When an O atom (bonded to 2 In and 1 Ga; 2.78 Å from the defect) at interstitial H (charge -1; as a hydroxyl; nearest metals Zn at 2.3 Å, Zn at 2.4 Å, In at 2.5 Å, Ga at 2.6 Å and Ga at 2.8 Å) in a-InGaZnO (In:Ga:Zn = 1:1:2) is calculated with LAK on r2SCAN geometries (remark: such values missed their lab check; a learned potential made the glass; it may ionize in a larger cell; metals trap two of the electrons, and in HSE06 such forms are almost never as stable as charge +1), the ¹⁷O quadrupole coupling C_Q (eQV_zz/h) is 4.44 MHz.
We ran HSE06 on r2SCAN geometries on an O atom (bonded to 4 In; 3.10 Å from the defect) at an O vacancy holding two H (charge +2; as one H on metal and a hydroxyl; the missing O was bonded to 4 In; nearest metals In at 1.9 Å, In at 2.2 Å, In at 2.3 Å, In at 2.5 Å and In at 3.7 Å) in glassy In2O3 (remark: such values missed their lab check; a learned potential made the glass) and found that its ¹⁷O quadrupole coupling C_Q (eQV_zz/h) is -2.34 MHz.
When an O atom (bonded to 3 In and 1 Ga at 1.85 to 2.43 Å) in amorphous In-Ga oxide (In:Ga = 1:1) (defect-free, quenched sample 4) is calculated with r2SCAN with semicore states (remark: such values missed their lab check; a learned potential made the glass), the ¹⁷O quadrupole coupling C_Q (eQV_zz/h) is -3.03 MHz.
When an O atom (bonded to 1 In, 1 Ga and 2 Zn; 3.94 Å from the defect) at interstitial H (charge -1; as a hydroxyl; nearest metals Zn at 2.6 Å, In at 2.7 Å, In at 2.7 Å, In at 2.7 Å and In at 2.9 Å) in a-InGaZnO4 obtained at a quenching rate of 270 K ps⁻¹ is calculated with HSE06 on r2SCAN geometries (remark: such values missed their lab check; a learned potential made the glass; it may ionize in a larger cell; metals trap two of the electrons, and in HSE06 such forms are almost never as stable as charge +1), the ¹⁷O quadrupole coupling C_Q (eQV_zz/h) is -2.76 MHz.
When an O atom (neighbours Ga at 1.89 Å (which has 3 O), Zn at 2.02 Å (4 O), Zn at 2.04 Å (4 O), In at 2.26 Å (6 O); 2.75 Å from the defect) at interstitial H (charge -1; as H on metal; nearest metals Ga at 1.6 Å, Ga at 2.5 Å, Zn at 2.8 Å, Zn at 2.9 Å and Zn at 3.4 Å) in a-InGaZnO (In:Ga:Zn = 1:3:2) is calculated with r2SCAN (remark: such values missed their lab check; a learned potential made the glass; usually not the lowest form at this charge; includes a lasting rearrangement of the glass; the sign means little, as η is near 1), the ¹⁷O quadrupole coupling C_Q (eQV_zz/h) is 2.76 MHz and the EFG asymmetry parameter η is 0.87.
When an O atom (bonded to 3 Ga and 1 Zn; 2.78 Å from the defect) at an O vacancy (charge +2; the missing O was bonded to 3 Ga; nearest metals Ga at 2.0 Å, Ga at 2.1 Å, Ga at 2.2 Å, Zn at 2.7 Å and Zn at 3.1 Å) in a-InGaZnO (In:Ga:Zn = 1:2:1) is calculated with r2SCAN (remark: such values missed their lab check; a learned potential made the glass), the ¹⁷O quadrupole coupling C_Q (eQV_zz/h) is 2.18 MHz and the EFG asymmetry parameter η is 0.41.
We ran r2SCAN with semicore states on an O atom (bonded to 1 In and 3 Zn at 1.99 to 2.09 Å) in amorphous In-Zn-O with In:Zn = 1:5 (defect-free, quenched sample 2) (remark: such values missed their lab check; a learned potential made the glass) and found that its ¹⁷O quadrupole coupling C_Q (eQV_zz/h) is -2.95 MHz.
When an O atom (bonded to 2 Ga and 1 Zn; 3.35 Å from the defect) at an O vacancy (charge 0; the missing O was bonded to 1 Ga and 2 Zn; nearest metals Ga at 1.5 Å, Zn at 1.6 Å, Zn at 2.0 Å, Ga at 3.1 Å and Zn at 3.6 Å) in amorphous Ga-Zn-O with Ga:Zn = 1:2 is calculated with r2SCAN (remark: such values missed their lab check; a learned potential made the glass), the ¹⁷O quadrupole coupling C_Q (eQV_zz/h) is 5.64 MHz and the EFG asymmetry parameter η is 0.31.
When an O atom (bonded to 3 In; 3.87 Å from the defect) at interstitial H (charge +1; as a hydroxyl; nearest metals In at 2.5 Å, In at 2.6 Å, In at 2.8 Å, In at 2.9 Å and In at 2.9 Å) in amorphous In-Ga-O with In:Ga = 3:1 is calculated with r2SCAN (remark: such values missed their lab check; a learned potential made the glass), the ¹⁷O quadrupole coupling C_Q (eQV_zz/h) is 5.97 MHz and the EFG asymmetry parameter η is 0.10.
We ran HSE06 on r2SCAN geometries on an O atom (bonded to 3 In and 1 Zn; 3.66 Å from the defect) at an O vacancy holding one H (charge -1; as H on metal; the missing O was bonded to 2 In and 1 Ga; nearest metals Ga at 1.5 Å, In at 1.7 Å, In at 2.3 Å, Ga at 3.8 Å and In at 3.9 Å) in a-InGaZnO (In:Ga:Zn = 2:1:1) (remark: such values missed their lab check; a learned potential made the glass; metals trap two of the electrons, and in HSE06 such forms are almost never as stable as charge +1; the sign means little, as η is near 1) and found that its ¹⁷O quadrupole coupling C_Q (eQV_zz/h) is -3.11 MHz.
When an O atom (bonded to 1 In and 4 Zn; 3.93 Å from the defect) at an O vacancy (charge 0; the missing O was bonded to 1 In and 3 Zn; nearest metals Zn at 1.8 Å, Zn at 1.8 Å, Zn at 1.8 Å, In at 2.2 Å and Zn at 3.1 Å) in amorphous In-Zn-O with In:Zn = 1:3 is calculated with HSE06 on r2SCAN geometries (remark: such values missed their lab check; a learned potential made the glass; includes a lasting rearrangement of the glass), the ¹⁷O quadrupole coupling C_Q (eQV_zz/h) is 1.76 MHz.
When an O atom (bonded to 3 In; to 3 In and 1 Zn without the defect; 2.19 Å from the defect) at an O vacancy (charge +2; the missing O was bonded to 3 In; nearest metals In at 2.1 Å, In at 2.4 Å, In at 2.5 Å, Ga at 3.1 Å and Zn at 3.5 Å) in a-InGaZnO (In:Ga:Zn = 5:1:3) is calculated with r2SCAN (remark: such values missed their lab check; a learned potential made the glass), the ¹⁷O quadrupole coupling C_Q (eQV_zz/h) is 6.39 MHz and the EFG asymmetry parameter η is 0.33.